First-principles data

| crystal | symmetry | case | functional | formation energy per atom [eV atom⁻¹] |
|---|---|---|---|---|
| zinc indium sulfide ZnIn2S4 | R3m, No. 160 | - | r2SCAN+rVV10 | -0.76 |
| α-GaGeTe | - | - | rev-vdW-DF2 | -0.22 |
| tetragonal Co3La4O10 | - | - | r2SCAN+U | -2.73 |
| MoFeLiO4Cl | P21/m, No. 11 | - | DFT (r2SCAN) | -1.95 |
| magnesium manganese tin telluride Mg5Mn2Sn2Te3 | I4/mmm, No. 139 | - | DFT (r2SCAN) | -0.56 |
| HfTaIr | P4/nmm | - | DFT (PBE) | -0.43 |
| TaSn2 | Fddd | - | DFT (r2SCAN) | 0.01 |
| TcVBr2Cl4 | C2, No. 5 | - | r2SCAN+U+rVV10 | -1.10 |
| Rb2LiMoCl6 | R3 | - | r2SCAN+U+rVV10 | -1.87 |
| barium manganese oxide BaMn2O4 | Ama2, No. 40 | - | r2SCAN+U+rVV10 | -2.32 |
| cesium potassium ruthenium oxide CsKRuO4 | C2, No. 5 | - | DFT (r2SCAN) | -1.48 |
| LuTiSn | I4/mmm | no spin | DFT (r2SCAN) | -0.50 |